HSE03+SOC gives the MgPt2Al(1 0 0) surface in I4/mmm, no. 139 (4.1 Å thick film) a work function φ of 4.17 eV.
DFT-r2SCAN gives the V2MoB4(1 0 0) surface in Immm, no. 71 (4.5 Å thick film) a work function φ of 4.70 eV.
DFT-PBEsol gives the (100) surface of TiNiSi2 in P4/nmm (10.7 Å film) a work function φ of 4.52 eV.
DFT (LDA) gives the Ni2GeSi(0 1 0) surface in Pmc21, no. 26 (11.3 Å thick film) a work function φ of 4.42 eV.
DFT-r2SCAN predicts that the Sr3Al2SnGe(1 0 0) surface in Imm2, no. 44 (4.3 Å thick film) has a work function φ of 2.84 eV.
DFT-r2SCAN predicts that the NbRu3Ge2(1 0 1) surface in P4/mmm, no. 123 (8.6 Å thick film) has a work function φ of 4.39 eV.
DFT-HSE06 gives the Ni5Ga4Al(1 0 1) surface in P4/mmm, no. 123 (8.5 Å thick film) a work function φ of 4.61 eV.
BLYP gives the PdAu3Cu2In3(10-10) surface in P-62m, no. 189 (6.6 Å thick film) a work function φ of 4.26 eV.